Calculations on K3CuF7 (P4/mbm, tetragonal) with r²SCAN yield a V_zz at the Cu nucleus of 11.1 ×10²¹ V/m², a η_Q(Cu) of 0.06, a Cu quadrupolar coupling magnitude of 58.9 MHz and a highest zero-field quadrupole resonance frequency of the Cu nuclei of 29.5 MHz. With r2SCAN+rVV10, we obtain for CdH2SeBr2 (Cmc2_1, orthorhombic) a V_zz at the Cd nucleus of 4.06 ×10²¹ V/m², a η_Q(Cd) of 0.49, a V_zz at the H nucleus of 1.50 ×10²¹ V/m², a η_Q(H) of 0.07, a H quadrupolar coupling magnitude of 0.104 MHz and a highest zero-field quadrupole resonance frequency of the H nuclei of 0.080 MHz. Calculations on YPd (Cmcm, orthorhombic) with r²SCAN yield a V_zz at the Y nucleus of 0.88 ×10²¹ V/m² and a η_Q(Y) of 0.90. Calculations on LaVOS2 (C2/m, monoclinic) with r²SCAN yield a V_zz at the La nucleus of 11.7 ×10²¹ V/m², a η_Q(La) of 0.74, a La quadrupolar coupling magnitude of 58.3 MHz, a highest zero-field quadrupole resonance frequency of the La nuclei of 11.8 MHz, a V_zz at the O nucleus of -2.13 ×10²¹ V/m² and a η_Q(O) of 0.54. With r²SCAN, we obtain for Ti3Ru4Si (R-3m) a V_zz at the Si nucleus of 0.01 ×10²¹ V/m². With r2SCAN+U+rVV10, we obtain for CsAgV2Cl8 (P-3, trigonal) a V_zz at the Cs nucleus of 0.34 ×10²¹ V/m², a η_Q(Cs) of 0.00, a Cs quadrupolar coupling magnitude of 0.029 MHz, a highest zero-field quadrupole resonance frequency of the Cs nuclei of 0.006 MHz, a V_zz at the Ag nucleus of -0.65 ×10²¹ V/m² and a η_Q(Ag) of 0.00. Calculations on Y2MgInC (P4/mmm) with r²SCAN yield a V_zz at the Y nucleus of -20.5 ×10²¹ V/m², a η_Q(Y) of 0.06, a V_zz at the Mg nucleus of -4.01 ×10²¹ V/m², a η_Q(Mg) of 0.00, a Mg quadrupolar coupling magnitude of 19.3 MHz and a highest zero-field quadrupole resonance frequency of the Mg nuclei of 5.79 MHz. Calculations on Mg4PtAg2 (R-3m, rhombohedral) with r²SCAN yield a V_zz at the Ag nucleus of -2.37 ×10²¹ V/m² and a η_Q(Ag) of 0.00. Calculations on HfMoAl6 (P4/mmm) with r²SCAN yield a V_zz at the Hf nucleus of -10.5 ×10²¹ V/m², a η_Q(Hf) of 0.00, a Hf quadrupolar coupling magnitude of 853 MHz, a highest zero-field quadrupole resonance frequency of the Hf nuclei of 183 MHz, a V_zz at the Mo nucleus of -14.6 ×10²¹ V/m² and a η_Q(Mo) of 0.00. With r²SCAN, we obtain for Na2BrF8 (C2/m, monoclinic) a V_zz at the Na nucleus of -1.12 ×10²¹ V/m², a η_Q(Na) of 0.16, a Na quadrupolar coupling magnitude of 2.81 MHz, a highest zero-field quadrupole resonance frequency of the Na nuclei of 1.41 MHz, a V_zz at the Br nucleus of 1.22 ×10²¹ V/m² and a η_Q(Br) of 0.28. Calculations on Mg4Zn2In (R-3m) with r²SCAN yield a V_zz at the Zn nucleus of 0.67 ×10²¹ V/m², a η_Q(Zn) of 0.00, a Zn quadrupolar coupling magnitude of 1.98 MHz, a highest zero-field quadrupole resonance frequency of the Zn nuclei of 0.593 MHz, a V_zz at the In nucleus of 1.56 ×10²¹ V/m² and a η_Q(In) of 0.00. With r²SCAN, we obtain for Cs2EuF6 (P-3m1, trigonal) a V_zz at the Cs nucleus of -3.47 ×10²¹ V/m², a η_Q(Cs) of 0.02, a Cs quadrupolar coupling magnitude of 0.288 MHz, a highest zero-field quadrupole resonance frequency of the Cs nuclei of 0.062 MHz, a V_zz at the F nucleus of 8.83 ×10²¹ V/m² and a η_Q(F) of 0.02. With r²SCAN, we obtain for ScAg3Au12 (P4/mmm, tetragonal) a V_zz at the Sc nucleus of 0.23 ×10²¹ V/m², a η_Q(Sc) of 0.00, a Sc quadrupolar coupling magnitude of 1.21 MHz and a highest zero-field quadrupole resonance frequency of the Sc nuclei of 0.259 MHz. Calculations on LaAu2ZnSi (I-4m2, tetragonal) with r²SCAN yield a V_zz at the La nucleus of 7.36 ×10²¹ V/m², a η_Q(La) of 0.00, a La quadrupolar coupling magnitude of 36.7 MHz, a highest zero-field quadrupole resonance frequency of the La nuclei of 7.85 MHz, a V_zz at the Zn nucleus of -1.51 ×10²¹ V/m² and a η_Q(Zn) of 0.00. With r²SCAN, we obtain for Ba2Au3Zn4Ga (P-4m2, tetragonal) a V_zz at the Ba nucleus of 0.72 ×10²¹ V/m², a η_Q(Ba) of 0.73, a Ba quadrupolar coupling magnitude of 4.14 MHz, a highest zero-field quadrupole resonance frequency of the Ba nuclei of 2.24 MHz, a V_zz at the Ga nucleus of -5.54 ×10²¹ V/m² and a η_Q(Ga) of 0.00. Calculations on Y4Pd2Cu (R-3m, rhombohedral) with r²SCAN yield a V_zz at the Pd nucleus of -0.35 ×10²¹ V/m², a η_Q(Pd) of 0.00, a Pd quadrupolar coupling magnitude of 5.66 MHz, a highest zero-field quadrupole resonance frequency of the Pd nuclei of 1.70 MHz, a V_zz at the Cu nucleus of 0.38 ×10²¹ V/m² and a η_Q(Cu) of 0.00.